Simulation summary

1. amorphous InGaZnO4, Zn atom (bonded to 4 O; 2.91 Å from the defect) at interstitial H (charge +1; as a hydroxyl; nearest metals Zn at 2.5 Å, Ga at 2.5 Å, In at 2.6 Å, Zn at 2.6 Å and In at 2.9 Å): LAK on r²SCAN geometries (remark: such values missed their lab check; a learned potential made the glass; includes a lasting rearrangement of the glass) quadrupole coupling C_Q of ⁶⁷Zn 21.7 MHz
2. bare molybdenum(110), bis(ethylcyclopentadienyl)ruthenium adsorbed on a full inhibitor layer of acetic acid (bound by AcOH → C2H3O* + O* + ½ H2; 3.9 per nm²), less one molecule per cell,, 1.54 nm² cell: transition-state theory on optB88-vdW//r²SCAN+rVV10 (remark: not checked against measurements; with estimated vibrations) Arrhenius activation energy of molecular desorption (250 °C) 1.25 eV, log10 of the rate constant of molecular desorption in s⁻¹ (150 °C) 3.3, log10 of the rate constant of molecular desorption in s⁻¹ (250 °C) 6.2, log10 of the rate constant of molecular desorption in s⁻¹ (350 °C) 8.1